H solute at the Σ7(321)[-111] STGB of fcc Rh (most stable interstitial site, one solute atom per 0.81 nm²) was studied in DFT-r2SCAN (remark: this method missed its lab check), where its segregation energy from an interstitial site in bulk Rh (negative if bound) equals -0.27 eV.